Calculated properties

Task: estimate the optB88-vdW result for the Pt2Si3 (0001) surface [P63/mmc] (d_slab = 18.1 Å).
Answer: density of states within about 0.2 eV of the Fermi energy 0.318 states/eV per atom